First-principles data

Formula  Symmetry  Case  Functional  Remark  Result
cubic ReO₃  -  -  r2SCAN+rVV10  -  density of states within about 0.4 eV of the Fermi level 0.215 states/eV per atom
GeSi3C  Cm  neutral C vacancy (next to 1 Ge and 3 Si), 40-atom cell  DFT-LDA  -  density of states within about 0.4 eV of the Fermi level 0.157 states/eV per atom
TiAl3  I4/mmm  Bi substituting for Ti (site 2 of 2), 12.5% Bi  MS1  -  density of states within about 0.4 eV of the Fermi level 0.371 states/eV per atom
La2Pt3AgSi4  P-4m2  -  HSE06 hybrid DFT  -  density of states within about 0.4 eV of the Fermi level 0.336 states/eV per atom
CeC₃O₆H₃  R3m  neutral native carbon interstitial, 26-atom host supercell  r2SCAN meta-GGA  -  density of states within about 0.4 eV of the Fermi level 0.147 states/eV per atom; spin polarisation near the Fermi level 98.55 %; net spin moment of the cell 2 μB; largest spin moment on one atom 0.582 μB
InNi₅Te  P4/mmm  -  HSE12s  -  density of states within about 0.4 eV of the Fermi level 0.394 states/eV per atom
In₂Mg  C2/c  cadmium substituting for magnesium, 1-in-8 replacement  vdW-DF3-opt1  -  density of states within about 0.4 eV of the Fermi level 0.403 states/eV per atom
4Ha-TaSe₂  -  -  SG4  -  density of states within about 0.4 eV of the Fermi level 0.665 states/eV per atom
Ru₆ScP₄  P6̄m2  neutral vacant ruthenium site (11-fold site), 33-atom host supercell  HSE06 hybrid DFT  -  density of states within about 0.4 eV of the Fermi level 0.345 states/eV per atom
CuPtZr₄  P4/mmm  cobalt substituting for platinum, 1-in-4 replacement  r2SCAN+rVV10  -  density of states within about 0.4 eV of the Fermi level 0.678 states/eV per atom; spin polarisation near the Fermi level -2.39 %; net spin moment of the cell 1.077 μB; largest spin moment on one atom 1.616 μB
Ge5Si2C  Cmm2  -  GGA-PBEsol  doubtful  density of states within about 0.4 eV of the Fermi level 0.116 states/eV per atom
W  -  palladium on a lattice site, 1-in-32 replacement  SOGGA11  -  density of states within about 0.4 eV of the Fermi level 0.529 states/eV per atom
Pt₆CaB₂  P3̄1m  neutral vacant boron site, 27-atom host supercell  r2SCAN+SOC  -  density of states within about 0.4 eV of the Fermi level 0.369 states/eV per atom
SnNiSrSi  Pm  -  HSE06 hybrid DFT  -  density of states within about 0.4 eV of the Fermi level 0.367 states/eV per atom; energy of mixing from SrNiSi2 and SrNiSn2 in the Cmcm structure 56.19 meV/atom
ZnAgMn  P4/nmm  neutral vacant zinc site, 24-atom host supercell  vdW-DF2  -  density of states within about 0.4 eV of the Fermi level 0.735 states/eV per atom; spin polarisation near the Fermi level -14.86 %; net spin moment of the cell 23.13 μB; largest spin moment on one atom 2.964 μB
Zr2Nb2CN  P4mm  V substituting for Nb (next to 4 C and 1 N), 1 in 8  GGA-PBEsol  -  density of states within about 0.4 eV of the Fermi level 0.771 states/eV per atom
PtCa₃Sr  Pm3̄m  neutral strontium on the platinum site, 40-atom host supercell  GGA-PBEsol  -  density of states within about 0.4 eV of the Fermi level 0.713 states/eV per atom
GaCoFeRu  F4̄3m  zinc substituting for cobalt, 25% Zn substitution  WC  -  density of states within about 0.4 eV of the Fermi level 0.565 states/eV per atom; spin polarisation near the Fermi level -9.10 %; net spin moment of the cell 16.8 μB; largest spin moment on one atom 2.813 μB
AgNiCa₂C  P4/mmm  neutral vacant calcium site, 30-atom host supercell  HSE06 hybrid DFT  -  density of states within about 0.4 eV of the Fermi level 0.284 states/eV per atom
B2 CuPd  -  silicon substituting for palladium, 1-in-16 replacement  optPBE-vdW  -  density of states within about 0.4 eV of the Fermi level 0.567 states/eV per atom
Zn₂Cu₃Ta  P4/mmm  neutral copper on the tantalum site, 24-atom host supercell  r2SCAN meta-GGA  -  density of states within about 0.4 eV of the Fermi level 0.401 states/eV per atom
Ni₃IrSi₂  Pmc2₁  -  r2SCAN meta-GGA  -  density of states within about 0.4 eV of the Fermi level 0.289 states/eV per atom
PtMo₂Nb  P4₂/mmc  neutral vacant niobium site, 32-atom host supercell  HSE06 hybrid DFT  -  density of states within about 0.4 eV of the Fermi level 0.799 states/eV per atom
Zr₅S₂  C2/c  -  HSE06 hybrid DFT  -  density of states within about 0.4 eV of the Fermi level 0.506 states/eV per atom